{"compound": "face-centered cubic metallic rhodium", "method": "r2SCAN+rVV10", "isotropic shear modulus [GPa]": 169, "isotropic Young's modulus [GPa]": 426, "isotropic Poisson's ratio": 0.259, "elastic constant C11 [GPa]": 464, "elastic constant C12 [GPa]": 211, "elastic constant C13 [GPa]": 211, "experiment": "shear modulus 153 GPa, Young's modulus 378 GPa (fcc, 293 K, dynamic), Poisson's ratio 0.26 (fcc, 298 K, annealed), C11 413 GPa (fcc, 300 K), C12 194 GPa (fcc, 300 K)"}